Computed values

* 3C-silicon carbide (space group No. 216), complex of Si-site B and Si-site B, lowest-energy configuration for each charge state: r²SCAN (remark: not checked against measurements) minimum principal component of the elastic dipole tensor, charge state -1, Fermi level at the valence band maximum (positive for expansion) -17.8 eV, elastic dipole tensor, middle principal component, q = -1, EF at VBM, positive if the defect expands the lattice -16.9 eV, largest eigenvalue of the defect force-dipole tensor at charge -1, with the Fermi level at the valence band edge (positive when the defect expands the lattice) -8.7 eV
* monoclinic HfO2 (space group P21/c), C on O's site next to Mg on Hf's site, in its lowest form at each charge: r²SCAN (remark: the supercell may bias an open shell's anisotropy; not checked against measurements) algebraically smallest eigenvalue of Pij, the elastic dipole tensor, in the 0 charge state (positive if the crystal expands) -3.5 eV, second-largest principal component of the elastic dipole tensor for charge state 0 (positive if the defect expands the lattice) 1.5 eV, highest principal component of the elastic dipole tensor, P_max (charge state 0, positive for expansion of the host) 8.2 eV
* silicon, complex of a H interstitial defect and an In substitutional, lowest-energy configuration for each charge state: HSE06 algebraically smallest eigenvalue of Pij, the elastic dipole tensor, in the 0 charge state (positive if the crystal expands) 10.0 eV, second-largest principal component of the elastic dipole tensor for charge state 0 (positive if the defect expands the lattice) 11.7 eV, highest principal component of the elastic dipole tensor, P_max (charge state 0, positive for expansion of the host) 12.7 eV
* corundum (aluminum oxide), complex of an O vacancy and Al-site Ge, lowest-energy configuration for each charge state: r²SCAN (remark: not checked against measurements) minimum principal component of the elastic dipole tensor, charge state -1, Fermi level at the valence band maximum (positive for expansion) 6.5 eV, elastic dipole tensor, middle principal component, q = -1, EF at VBM, positive if the defect expands the lattice 18.4 eV, largest eigenvalue of the defect force-dipole tensor at charge -1, with the Fermi level at the valence band edge (positive when the defect expands the lattice) 19.8 eV